## HfZrCoSi2 (space group C2/m, No. 12)
DFT (r2SCAN) results
cell volume per atom: 15.6 Å^3/atom

## B2 CoAl (space group Pm-3m)
r2SCAN+rVV10 results
cell volume per atom: 11.2 Å^3/atom

## (11-20) SrCaRhGa surface (space group R3m, No. 160), 8.5 Å film
DFT (r2SCAN) results
WF: 3.01 eV

## Mn13Si3 (space group Pm-3m), V substituting for Mn (site 2 of 4), 1 in 26
PET-OMat-S (machine-learned potential) results
substitutional energy: -0.56 eV